| Crystal | Space group | System | Theory | Remark | Result |
|---|---|---|---|---|---|
| CuSc₃O₅ | #11 | - | r²SCAN | - | average volume per atom 12 Å³ per atom |
| K₂LiAlH₆ | #225 | - | r²SCAN | - | bulk modulus 32 GPa |
| V3S4 | Pnnm | - | r²SCAN | - | mass density 4.14 g/cm^3; decomposition energy (negative if stable) 101 meV per atom; E_coh per atom 4.89 eV atom⁻¹ |
| Cu₂MnSiO₄ | #121 | start: HSE06 | DFT (HSE06) | - | bandgap of the HSE06 calculation used as input to G0W0 1.27 eV |
| HfOs | #221 | - | r²SCAN | - | computed band-gap energy 0.0 eV |
| Pt₂CoAl | #123 | - | r²SCAN | - | G 97 GPa; elastic modulus (E) 253 GPa |
| MgThN₂ | #166 | - | HSE06 | - | computed band-gap energy 2.4 eV |
| Mn₂Sc₂S₅ | #12 | - | r2SCAN+rVV10 | - | mass density 3.43 g/cm^3; decomposition energy (negative if stable) 39 meV per atom; E_coh per atom 5.11 eV atom⁻¹ |
| CaBe(CO₃)₂ | #20 | - | HSE06 | - | computed smallest direct band-gap energy Eg,dir 7.33 eV |
| MgSi₅ | #129 | - | r²SCAN | - | mass density 2.63 g/cm^3; decomposition energy (negative if stable) 364 meV per atom; E_coh per atom 3.86 eV atom⁻¹; N(EF) 0.44 per eV per atom |
| Cu₂MoO₅ | #88 | - | r2SCAN+U | - | average volume per atom 12 Å³ per atom |
| shandite Ni₃Pb₂S₂ | - | (0001) slab | r²SCAN | - | r²SCAN ΔE_ads(H) -0.11 eV |
| Mg₃W₅Ag₂ | #67 | - | r²SCAN | - | computed band-gap energy 0.0 eV |
| Ca₃Pd₂Zn₉ | #71 | - | r2SCAN+DMFT at 600 K with a fixed double counting, paramagnetic | - | energy gap from paramagnetic DMFT 0.0 eV; mass enhancement m*/m from DFT+DMFT 1.00; highest DMFT-calculated instantaneous local moment along the quantization axis 0.44 μ_B; DMFT long-time local moment along one axis in the paramagnetic state, maximum over sites 0.01 μ_B |
| Bi2CuInO6 | P2/c | - | r2SCAN+rVV10 | - | net spin moment 0.0 μB/atom |
| Fe₄Ni₂Pt | #139 | - | r²SCAN | the magnetic order is undecided | maximum magnetic moment on an individual atom 3.11 μ_B; magnetization 1.88 T; Fermi-level spin polarization magnitude 62 %; magnetic energy difference ΔE = E_other − EFM (lowest-energy other order) 2 meV per magnetic atom |
| Li3Ni2RuO6 | C2 | - | r2SCAN+U | - | average volume per atom 9 Å³ per atom |
| HfWC2 | P63/mmc | - | r²SCAN | - | bulk modulus 322 GPa |
| YCoGaTe₅ | #2 | - | r2SCAN+rVV10 | - | E_f -0.7 eV atom⁻¹ |
| Fe₃H | #119 | - | r²SCAN | - | computed band-gap energy 0.0 eV |
| Sr₂N₂S | #131 | - | HSE06 | - | computed smallest direct band-gap energy Eg,dir 2.09 eV |
| TiGa₂Sn₂ | #224 | - | r²SCAN | - | computed band-gap energy 0.0 eV |
| W₄Tc | #166 | - | r²SCAN | - | mass density 17.73 g/cm^3; decomposition energy (negative if stable) 43 meV per atom; E_coh per atom 7.58 eV atom⁻¹; N(EF) 0.63 per eV per atom |
| NaIn₄Ru₃O₁₄ | #5 | - | r²SCAN | - | mass density 6.39 g/cm^3; decomposition energy (negative if stable) 15 meV per atom; E_coh per atom 4.63 eV atom⁻¹ |